First-principles data

Q: What does ωB97M-V without VV10//ωB97X-D3(BJ) give for gaseous MnOCl2 (name: dichlorooxomanganese) (remark: not checked against measurements)?
A: The mean static electronic polarizability is 9.49 Å³.

Q: What does harmonic transition-state theory on rev-vdW-DF2 give for CCC* → C2* + C* on Rh(211) (remark: this method missed its lab check on barriers)?
A: The log10 of the forward rate constant in s⁻¹ (200 °C) is 2.5, the log10 of the forward rate constant in s⁻¹ (300 °C) is 4.4, the log10 of the forward rate constant in s⁻¹ (400 °C) is 5.7 and the log10 of the backward rate constant in s⁻¹ (300 °C, per site at unit coverages) is -4.5.

Task: estimate the RPBE on rescaled rev-vdW-DF2 geometries result for the Al-terminated NiAl(100) slab with one P atom substituted for Al in its uppermost atomic plane (remark: the same calculation in rev-vdW-DF2 missed its lab check on pure metals; metastable, as the impurity lies lower away from the site; reference state: run without spin, though it may be magnetic).
Answer: segregation energy (from the like site 5.7 Å deep, negative if this site is favored) -1.28 eV

Q: What does transition-state theory on ωB97M-V//r2SCAN+rVV10 give for the reaction CH3O3S* + H* → MeSO3H at a full inhibitor layer of methanesulfonic acid (bound by MeSO3H + OH* → CH3SO3* + H2O; 3.4 per nm²) on amorphous SiO2 with 4.1 OH per nm² (1.45 nm² cell) (remark: r2SCAN+rVV10 missed its lab check on layers' densities and losses; one patch of a glass that a learned potential made; the products lie above the transition state; the slab has a lower form)?
A: The Arrhenius activation energy of the forward reaction (250 °C) is 1.07 eV and the log10 of the rate constant of the forward reaction in s⁻¹ (250 °C) is 1.9.